Calculated properties

At the HSE06@PBE level, ZnSiN2 [R-3m] shows a calculated E_g of 3.43 eV.